First-principles data

1. cubic In$_{2}$O$_{3}$, $\mathrm{Mo_{In}}$ center, charge +2, spin 1/2, on the In site with 6 O at a mean 2.19 Å, about C2 symmetry, nucleus: In with 6 O at 2.14 to 2.42 Å, 3.43 Å from the atom with the most spin, mean of 2 alike: DD-PBE0 on HSE06 geometries quadrupolar coupling constant C$_{Q}$ of ¹¹⁵In 216 MHz, spin density integrated over the atom's Voronoi cell 0.003 electrons